Simulation summary

formula; symmetry; case; method; remark; electron work function [eV]
NiCoSi2; Pmc21; (010) face, d_slab = 17.5 Å; DFT-PBE; -; 4.17
HfTa2Ge2Si4; C222; (001) surface, 6.7 Å film; optB86b-vdW; -; 4.45
NbTiSi4; Amm2; (010) face, d_slab = 7.0 Å; DFT-PBE; -; 4.67
C (carbon); -; N at a substitutional site in a sheet, 1 out of 32; DFT-PBEsol; doubtful; 3.47
Ti5CN4; Immm; (010) face, d_slab = 8.5 Å; DFT-PBE; -; 3.10
MnP-type palladium monosilicide; Pnma; (001) face, d_slab = 12.2 Å; DFT-PBEsol; -; 4.62
AlSc4N5; C2/m; (100) face, d_slab = 9.0 Å; DFT-PBEsol; -; 3.41
NiPd2RuGe2; P-4m2; (001) face, d_slab = 6.4 Å; DFT (LDA); -; 5.04